DFT results

Compound; Space group; Theory; Formation energy [eV/atom]
Ni2Ga2Si; P-3m1; r2SCAN; -0.40
tetragonal VCo; P4/mmm; PBE; -0.14
rhombohedral PbBi₂S₄; R3̄m; r2SCAN+rVV10; -0.49
monoclinic ordered Ba₀.₂Sr₀.₈O; C2/m; r2SCAN; -2.92
rhombohedral Ac₂BiI₂; R3m; optB86b-vdW; -1.21
RbAs4O6I; P6/mmm; r2SCAN+rVV10; -1.41
rhombohedral Na₂Cd₃Cl₈; R3̄m; r2SCAN+rVV10; -1.64
triclinic Cd₃(OH)₆·2H₂O; P1̄; r2SCAN+D4; -1.12
orthorhombic Sr₃Fe₂O₅; Immm; r2SCAN+U; -2.46
NaAlGeO4; Pc; r2SCAN; -2.42
monoclinic CsLiWO₄; P2₁/c; r2SCAN; -2.41
rhombohedral BiCd₂GaO₆; R3; r2SCAN; -1.33